DFT results

According to r2SCAN meta-GGA, an O atom (neighbours Ga at 1.83 Å (which has 4 O), In at 2.15 Å (4 O), In at 2.15 Å (5 O); 2.47 Å from the defect) at interstitial H (charge -1; as H on metal; nearest metals In at 1.9 Å, In at 2.0 Å, In at 2.7 Å, In at 2.9 Å and In at 3.5 Å) in amorphous 4:1:1 indium-gallium-zinc oxide (remark: not checked against measurements; a learned potential made the glass; usually not the lowest form at this charge; without the cell's charged background, about 0.2 eV higher per unit of positive charge; with the core hole its sign may differ) has an O 1s XPS binding energy shift (initial-state approximation) referenced to the mean of all O sites in the defect-free film of -0.15 eV and an initial-state oxygen 1s core-electron binding energy minus that of the same atom without the defect of -0.50 eV.